Calculated properties

r²SCAN predicts that Al4Au2PtPdCa2 (Amm2, No. 38) has a lattice constant a of 5.858 Å, a lattice constant b of 5.869 Å, a lattice constant c of 11.38 Å, a density of 7.498 g/cm³ and a mean distance to the nearest neighbour of 2.649 Å. r²SCAN gives IrRu5W2 (Amm2, No. 38) a lattice constant a of 4.346 Å, a lattice constant b of 5.476 Å, a lattice constant c of 9.479 Å, a density of 15.68 g/cm³ and a mean distance to the nearest neighbour of 2.681 Å. PBEsol gives PuF3 (P63/mmc) (+2.4% uniaxial strain along [11-20]) a lattice constant a of 4.058 Å, a lattice constant c of 7.097 Å, a density of 9.709 g/cm³, a mean distance to the nearest neighbour of 2.335 Å, a shortest distance from F to its first shell of neighbours of 2.333 Å and a longest distance from F to its first shell of neighbours of 2.695 Å. Experimentally, unstrained PuF3 (LaF3 type (tysonite), P63/mmc) has a = 4.095, c = 7.254 Å. Experimentally, unstrained PuF3 (P63/mmc) has a density of 9.488 g/cm³. r²SCAN gives Co3Ru2Si10 (R-3m, No. 166) (external pressure of 10 GPa) a lattice constant a of 3.701 Å, a lattice constant c of 48.62 Å, a density of 5.701 g/cm³, a mean distance to the nearest neighbour of 2.290 Å, a shortest distance from Co to its first shell of neighbours of 2.212 Å and a longest distance from Co to its first shell of neighbours of 2.282 Å.